Simulation summary

AlGa2Ag8 (C2/m) by r2SCAN meta-GGA → unscreened plasma frequency 7.01 eV, square root of the mean-square Fermi velocity 10.7 ×10⁵ m/s, resistivity–mean free path product (ρλ) 11.3 ×10⁻¹⁶ Ω m², minimum plasma frequency 6.70 eV, max. plasma freq. 7.39 eV, product of resistivity and electron mean free path along the most favourable axis 10.7 ×10⁻¹⁶ Ω m²